crystal  case  theory  remark  result
PH3(ads) → PH2(ads) + H(ads) on RhAl(110) with mixed Al/Rh termination  -  harmonic transition-state theory on r²SCAN+rVV10//rev-vdW-DF2  the same calculation in rev-vdW-DF2 missed its lab check on barriers; the saddle is mainly another motion than the bond's breaking  log₁₀ of the forward rate constant kf (s⁻¹) at 200 °C 10.9; log₁₀ of the forward rate constant kf (s⁻¹) at 300 °C 11.1; log₁₀ of the forward rate constant kf (s⁻¹) at 400 °C 11.2; base-10 logarithm of the per-site reverse rate constant in s⁻¹ at 300 °C and unit coverages 5.1; reactive sticking coefficient at 300 °C (log10) 0.0
formation of BH* and hfac* from BHOC(CF3)(CHC(CF3)(O))* on the (211) facet of Rh  hfac: hexafluoroacetylacetonate  harmonic transition-state theory on optB88-vdW//rev-vdW-DF2  the same calculation in rev-vdW-DF2 missed its lab check on barriers; further bonds break past the saddle  log₁₀ of the forward rate constant kf (s⁻¹) at 200 °C 5.0; log₁₀ of the forward rate constant kf (s⁻¹) at 300 °C 6.4; log₁₀ of the forward rate constant kf (s⁻¹) at 400 °C 7.3; base-10 logarithm of the per-site reverse rate constant in s⁻¹ at 300 °C and unit coverages 7.8